At the r²SCAN+SOC level, In4AlP4Bi in No. 44 shows a heat of formation of -0.3 eV/atom.